When Sr4As3 (I-43d, cubic) is calculated with PBE, the lowest Γ-point phonon frequency excluding acoustic modes (imaginary reported as negative) is 56.91 1/cm.

We ran PBEsol on hawleyite (CdS) and found that its a is 5.826 Å, its ρ is 4.854 g cm⁻³ and its average nearest-neighbour interatomic distance is 2.523 Å. As measured, it has a = 5.83 Å (cF8) and a density of 4.82 g/cm³ (cubic).

When a 2D sheet of MoSeTe is calculated with PBE (remark: doubtful), the ionization potential is 5.5 eV.

We ran vdW-DF-C09 on Mg3P2 (P-3m1, trigonal) and found that its orientationally averaged effective hole mass (harmonic average) is 0.290 m_0, its shear modulus (VRH average) is 31.83 GPa, its Young's modulus E in the Hill approximation is 81.72 GPa, its elastic constant C11 is 118.0 GPa and its elastic constant C12 is 54.64 GPa.